1. PdTeSe (space group P21/m): SCAN formation energy -0.4 eV/atom
2. Ag3AsSe4 (space group P-43m, cubic): GGA-PBEsol formation energy 0.0 eV/atom
3. YLi2NaP2 (space group P-3m1, trigonal): GGA-PBEsol formation energy -0.9 eV/atom
4. AlSeF (space group C2/m): rSCAN (remark: doubtful: it includes the strain energy of another functional's geometry) formation energy -2.1 eV/atom
5. Al3Ir2Y (space group P6/mmm, hexagonal): MACE-MPA-0 (machine-learned potential) formation energy -0.8 eV/atom
6. Nb2CSb (space group R-3m, rhombohedral): GGA-PBEsol formation energy -0.5 eV/atom
7. Nb2TaSiC4 (space group P3m1, trigonal): r2SCAN+rVV10 formation energy 0.0 eV/atom
8. AuLiAg6Pt4 (space group I4/mmm, tetragonal): HSE06 hybrid DFT formation energy -0.1 eV/atom